First-principles data

According to HSE06, the Nb-W-Mo compound NbWMo₂ (space group Imm2) has a calculated E_gap of 0.00 eV. According to HSE06, Ga₂BP₃ (space group P3m1) (uniaxial strain ∥ [0001]: +2.4%, transverse dimensions constant) has a calculated E_gap of 1.57 eV. At the HSE03 level, Si₃Ge (space group Fm3̄m) (using the Ga₃Ge cell parameters) shows a calculated E_gap of 0.00 eV. According to HISS, barium yttrium oxide (BaY₂O₂) (space group I4/mmm) has a calculated E_gap of 0.00 eV. According to AM05, Ti2ZnSn (space group P4/mmm) (on the lattice of Ti2ZnAl) has a calculated E_gap of 0.00 eV. According to r2SCAN, Mg₃Zn₃S₂Te₃Se (space group Cm) has a calculated E_gap of 2.03 eV. At the r2SCAN level, Ag₂PbSiTe₄ (space group I4̄2m) (using the Ag₂CdSiTe₄ cell parameters) shows a calculated E_gap of 0.41 eV. According to HSE06, Al₂NP (space group P3m1) has a calculated E_gap of 0.35 eV. At the DD-r2SCANH level, potassium calcium bromide (KCaBr₃) (space group Cmcm) ((001) plane strained biaxially by -1.5%) shows a calculated E_gap of 7.43 eV. At the HSE06 level, AgZn2I5 (space group P1) shows a calculated E_gap of 3.48 eV. At the HSE06 level, MnAuGa (space group P63/mmc) shows a calculated E_gap of 0.00 eV. According to r2SCAN, SiGe (space group Cm) (under 3 GPa pressure) has a calculated E_gap of 0.64 eV. Experiment gives Si0.5Ge0.5 (alloy, amorphous) an optical gap of 1.45 eV (film, hydrogenated a-Si,Ge:H, about 50 at.% Ge, glow discharge, Tauc plot). According to GW (G0W0 from HSE06), beryllium cadmium selenide (BeCd₃Se₄) (space group I4̄2m) has a calculated E_gap of 2.39 eV. At the r2SCAN level, magnesium cadmium zinc oxide (MgCd₂Zn₄O₇) (space group Cm) ((001) plane strained biaxially by -0.5%) shows a calculated E_gap of 1.26 eV. According to HSE06, cesium potassium zinc phosphide (Cs₂K₂ZnP₂) (space group R3̄m) ((112̄0) biaxial strain, ε_∥ = +1.5%, ε_⊥ = 0) has a calculated E_gap of 1.52 eV. At the LDA level, Hg3As2Br2 (space group P-1) shows a calculated E_gap of 0.34 eV. At the HSE06 level, Cs2K2H3Br (space group Pmmm) shows a calculated E_gap of 3.60 eV. At the HSE06 level, K2CdSnS4 (space group I-4) (at 2 GPa) shows a calculated E_gap of 2.80 eV. In experiments on K2CdSnS4 (monoclinic) at ambient pressure, the band gap is 2.2 eV. At the LDA level, titanium iridium nitride (Ti₂IrN) (space group R3̄m) shows a calculated E_gap of 0.00 eV. According to r2SCAN, magnesium molybdenum selenide (MgMoSe₄) (space group P2/c) has a calculated E_gap of 0.00 eV. According to revM11, Cd₂Hg₂STe₃ (space group P3m1) has a calculated E_gap of 3.96 eV. According to PBEsol, calcium yttrium silver telluride (CaYAgTe₃) (space group Cmcm) has a calculated E_gap of 0.61 eV. At the r2SCAN level, Zn₄SiGeO₈ (space group F4̄3m) shows a calculated E_gap of 2.69 eV. According to PBEsol, the Mg-Ir-Pd-In compound Mg₃Ir₂PdIn₃ (space group P6̄2m) has a calculated E_gap of 0.00 eV. According to PBEsol, indium telluride (In₂Te) (space group Cmcm) ((100) plane strained biaxially by -2%) has a calculated E_gap of 0.00 eV. According to vdW-DF-cx, the Mg-Ir compound MgIr₃ (space group Imm2) ((001) biaxial strain, ε_∥ = -2.25%, ε_⊥ = 0) has a calculated E_gap of 0.00 eV. According to DD-r2SCANH+SOC, Sr₂As₂O₂Se₃ (space group C2/m) has a calculated E_gap of 1.44 eV. According to PBEsol+D3(BJ), cadmium mercury zinc sulfide (CdHg₂ZnS₄) (space group R3m) has a calculated E_gap of 0.43 eV. At the r2SCAN+rVV10+SOC level, Hf3S2Se2Te2 (space group P3m1) shows a calculated E_gap of 0.00 eV. According to r2SCAN, ZrSSe (space group P2₁/m) ((100) biaxial strain, ε_∥ = +1.5%, ε_⊥ = 0) has a calculated E_gap of 1.06 eV. Experiment gives ZrSSe (P-3m1) a band gap of 1.46 eV (single crystal, n-type, approximate). According to r2SCAN, the Sc-Ga compound Sc₃Ga (space group Pm3̄m) has a calculated E_gap of 0.00 eV. At the HISS level, A15 Mo₃Sn (space group Pm3̄n) ((001) plane strained biaxially by -2%) shows a calculated E_gap of 0.00 eV.